Computed values

Experimentally, ZnAl2Se4 (I-4) has a band gap of 3.68 eV (single crystal, 10 K, direct, from A exciton series limit, E||c, excitonic reflection spectra). According to HSEsol, ZnAl2Se4 (I-4) has a calculated band gap of 3.28 eV.